DFT results

We ran r²SCAN+rVV10 on a surface Ir atom (bonded to 9 Ir, and to W of the adsorbate; level with the adsorbate-free surface's top heavy atom) beside intact adsorbed WCl5 on bare Ir(111) surface (areal coverage of 0.98 per square nanometer) and found that its shortest Ir–Ir bond length is 2.68 Å, its max. Ir-Ir bond distance is 2.81 Å and its iridium–tungsten bond distance to the adsorbate is 2.48 Å.